Calculated properties

Calculations on LiMnTe$_{2}$ in P-3m1 with r2SCAN yield a maximum local magnetic moment of 4.15 μB, a magnetic polarization J of 0.49 T, an absolute DOS spin polarization at E$_{F}$ of 99 % and a magnetic energy difference ΔE = E$_{other}$ − E$_{FM}$ (lowest-energy other order) of 39 meV per magnetic atom.